DFT results

- ordered GaP0.5As0.5 in Pmc21, neutral vacancy on the As sublattice (V_As) (site 1 of 2), 32-atom cell, chemical potentials of the pure elements: PET-OMat-S+D3(BJ) (machine-learned potential) formation energy 2.88 eV
- Ta5Rh4Pt in P4/mmm: MACE-MPA-0 (machine-learned potential) modulus of rigidity (Hill average) 78.39 GPa, Hill-averaged Young's modulus 212.0 GPa, elastic constant C11 372.9 GPa, elastic constant C12 157.9 GPa, elastic constant C13 172.2 GPa, elastic constant C33 404.4 GPa
- In3AlAs2Sb2 in P3m1, (11-20) surface, film 4.4 angstroms in thickness: PBEsol CBM depth below vacuum 3.70 eV
- Mn3Ge (manganese germanide) in Pm-3m: PET-OMat-S (machine-learned potential) average volume per atom 12.2 Å³ per atom